- O2 on the clean Ti-terminated TiN(111) surface, coverage 1.08 per nm², reacted: split into 2 × O (on Ti), 1 O-O bond opened: rev-vdW-DF2 shortest O-Ti bond length between adsorbate and surface 1.95 angstrom